First-principles data

r²SCAN+rVV10 gives a shorted metal-ferroelectric-metal structure of Pca2_1 HfO2(001) with Hf-terminated HfN(111) as top and bottom electrodes (8 cation planes thick, rock-salt HfN strained to fit the film, abrupt single-domain model, polarization counted from cubic fluorite, at the interface that the polarization points away from) (remark: not checked against measurements; the electrode is strained by up to 5.8%) an O(film)–Hf(electrode) contacts per unit interface area of 22.9 per nm², a closest O(film)···Hf(electrode) contact of 2.15 Å, an avg. contact length, film O to electrode Hf of 2.24 Å, an areal density of Hf(film)–Hf(electrode) contacts of 28.0 per nm², a shortest Hf(film)–Hf(electrode) distance of 3.13 Å and a mean interfacial contact distance d(Hf–Hf) between film and electrode of 3.60 Å.